First-principles data

optB88-vdW predicts that Nb3Mo2Ru (space group P4/mmm) (on the lattice of V3Mo2Ru) has a calculated band gap of 0.00 eV.
DFT-LDA gives ordered Cs$_{0.5}$K$_{0.5}$PO$_{2}$ (space group C2) (remark: doubtful) a direction-averaged hole mass m$_{h}$ (harmonic mean) of 3.597 m0.
r²SCAN gives YNi$_{4}$Al (space group Cmmm) an electron-phonon coupling strength λ of 0.181 and an average distance an electron travels between collisions at 300 K of 11.42 nm.
PET-OMAD-S (machine-learned potential) predicts that LaGaSe2 (space group P21/m) has a cell volume per atom of 24.0 Å3/atom.
GGA-PBEsol predicts that rhombohedral F6RaSn (space group #148) (external pressure of 3 GPa) (remark: without LO-TO splitting) has an ω$_{max}$(Γ) of 561 cm^-1.
HSE gives Mg$_{2}$LaPt$_{2}$ (space group I4/mmm) a formation energy per atom of -1.00 eV/atom.
PBEsol+DMFT gives Cd2Fe3Si (space group R-3m) (+0.8% biaxial strain in the (0001) plane) a calculated band gap of 0.00 eV.
BLYP predicts that Ca$_{4}$BiTe$_{2}$Cl (space group I4/mmm) (remark: doubtful) has a direction-averaged hole mass m$_{h}$ (harmonic mean) of 0.521 m0.